Simulation summary

Crystal & Functional & Remark & Arrhenius activation energy for diffusion along [1-100], including any point-defect formation term [eV] & Arrhenius activation energy for diffusion along [11-2-3], including any point-defect formation term [eV] & Activation energy in the easiest direction minus the bulk value [eV] & ΔQ + E_seg for the direction of lowest activation energy, with ΔQ = Q_gb − Q_bulk [eV] \\
\hline
In diffusion along the symmetric tilt grain boundary of hcp Ru with boundary plane (11-22) and tilt axis [1-100] & DFT (r2SCAN) & this method missed its lab check & 4.09 & 3.66 & -1.10 & -1.70 \\